crystal & space group & case & method & remark & total spin moment m$_{s}$ of the cell [μB] & maximum local spin moment [μB] \\
\hline
Ga3As2Sb & P3m1 & Sn substituting for Sb (site 1 of 2), 1 in 6 & DFT (PBE) & doubtful & 0.361 & 0.029 \\
SrBiO$_{2}$Cl & Cmcm & Se$_\text{Cl}$ defect, 25% Se & r²SCAN+D3(BJ)-ATM & - & 1 & 0.429 \\
Sc$_{2}$O$_{3}$ & C2/m & N$_\text{O}$ defect (4-fold site), 1 in 18 & DFT (LDA) & - & 1 & 0.786 \\
NaCrSSe & R3m & neutral V$_\text{S}$ defect, 28-atom cell & DFT (PBE) & - & 23 & 3.077 \\
In$_{3}$Al$_{3}$P$_{4}$As$_{2}$ & Cm & neutral V$_\text{P}$ defect (site 3 of 4), 36-atom cell & WC & doubtful & 0.179 & 0.030 \\
W$_{2}$S$_{3}$Te & P3m1 & neutral V$_\text{W}$ defect (next to 6 S), 24-atom cell & hybrid DFT (HSE06) & doubtful & 0.500 & 0.062 \\
chalcopyrite AgInS2 & I-42d & Pt substituting for Ag, 1 in 8 & DFT (PBEsol) & - & 1.074 & 0.457 \\
GaAlO$_{3}$ & P$\bar{1}$ & Pb$_\text{Al}$ defect, 1 in 6 & DFT (PBEsol) & - & 0.925 & 0.241 \\
YScAl4N6 & Cm & O substituting for N (site 2 of 4), 1 in 18 & DFT (PBE) & doubtful & 0.333 & 0.100 \\
wolframite-type ScTaO$_{4}$ & P2/c & Zr$_\text{Sc}$ defect, 1 in 4 & DFT (r2SCAN) & - & 1 & 0.099 \\
wurtzite InN & P63mc & C substituting for N, 5.56% C & DFT (PBE) & doubtful & 0.260 & 0.047 \\
Li$_{4}$BaSe$_{2}$I$_{2}$ & P4/mmm & Cl$_\text{Se}$ defect, 12.5% Cl & DFT (PBE) & doubtful & 0.111 & 0.004 \\